Simulation summary

Calculations on an ultrathin sheet of 2H-SnS2 (P-3m1, #164) (1 layer thick) with rVV10 yield an E_vac − E_VBM of 6.93 eV. In experiments on SnS2 (P-3m1), the ionisation energy is 6.54 eV. With PBE, we obtain for a neutral O vacancy in α-quartz SiO2 (P3121) (27-atom cell) a calculated largest gap near EF of 5.480 eV and a calculated gap between the highest occupied and lowest unoccupied levels of 5.480 eV. In experiments on undoped SiO2 (α-quartz, P3121), the band gap is 8.9 eV.